Computed values

hybrid DFT (HSE06) run on AgPt2Ti [I4/mmm] finished: bulk modulus B0 = 212 GPa
MS0 run on Pt4Nb [I4/m] finished: DOS near EF (about ±0.2 eV) = 1.060 states/eV per atom
r2SCAN+rVV10+SOC run on PbSnTl2S3 [Cm] finished: formation enthalpy = -0.49 eV/atom
DFT-PBEsol run on Al2Pt5Sc [I4/mmm] (remark: without LO-TO splitting) finished: highest optical phonon frequency at Γ = 362 1/cm